sulfur substituting for silicon at the Σ3 (112)[1-10] symmetric tilt grain boundary in fluorite CoSi2, 1 solute atom per 1.04 nm²; RPBE (remark: not checked against measurements); segregation energy from a substitutional site in bulk CoSi2 (negative if bound) (most stable site) -0.26 eV
substitutional B on the Si site at the Si-terminated CoSi2(111)/Ta-terminated WC-type TaN(0001) coincidence interface, substituting on the most compressed Si site, one solute atom per 0.86 nm², matched at 7:12 surface cells, rotated by 10.9°, TaN strained by -2.2% and -2.2%; DFT (r2SCAN) (remark: not checked against measurements; an idealized interface, with no sites tried inside the TaN); segregation energy from a substitutional site in bulk CoSi2 (negative if bound) -1.40 eV